DFT results

When K2FeSe2O6 (space group R-3m) is calculated with DFT (PBEsol), the volume per atom is 15 Å3/atom.

When NiOBr (space group Pmmn) is calculated with r2SCAN meta-GGA (remark: doubtful: it includes the strain energy of another functional's geometry), the heat of formation is -0.8 eV atom⁻¹.

We ran PBEsol+DMFT on Fe4CoSb4 (space group I4/m) and found that its maximum dynamically screened moment of a d shell in the paramagnetic state is 1.592 μ_B, its largest equal-time local magnetic moment of any d shell is 2.255 μ_B and its effective mass enhancement is 3.158.

We ran r2SCAN+D3(BJ) on C14H20CuF12N2O2 (space group P2/c) and found that its heat of formation is -0.8 eV atom⁻¹.